* rock-salt MgO with 1 Be for Mg in 16 formula units, (111) film clamped to the lattice of NbN, space group Cm: DFT-LDA (remark: not checked against measurements) strain energy relative to the stress-free cell 99.9 meV per formula unit, mean in-plane stress (positive if tensile) 16.0 GPa, imposed biaxial strain (positive if tensile) 5.11 %